Simulation summary

At the DFT-LDA level, a two-dimensional crystal of indium monotelluride (bilayer, 0° twist, Te at the hollow site) (remark: doubtful) shows a VBM depth below vacuum of 5.01 eV.

According to r2SCAN+D3(BJ), a two-dimensional crystal of SiSSe (bilayer, 0° twist, Se atop Se) (remark: doubtful) has a VBM depth below vacuum of 6.28 eV.

According to r2SCAN meta-GGA, a sheet of PtSSe (two layers, parallel, S over Pt) (remark: doubtful) has a VBM depth below vacuum of 5.15 eV.

According to revPBE+D3(BJ), a sheet of Bi2SeTe2 (two layers, parallel, Te over Te) (remark: doubtful) has a VBM depth below vacuum of 5.46 eV.

According to HSE06@PBE, a two-dimensional crystal of tin diselenide (two monolayers stacked with a 180° twist, selenium above selenium) has a VBM depth below vacuum of 6.38 eV.

According to PW91, a two-dimensional crystal of Sc$_{2}$SeTe$_{2}$ (remark: doubtful) has a VBM depth below vacuum of 5.38 eV.

According to DFT-LDA, a two-dimensional crystal of cadmium bromide (parallel bilayer, Br-on-Cd stacking) has a VBM depth below vacuum of 7.23 eV.

At the RPBE+D3 level, a two-dimensional crystal of bismuth telluride (two monolayers stacked with a 180° twist, tellurium above tellurium) shows a VBM depth below vacuum of 5.21 eV.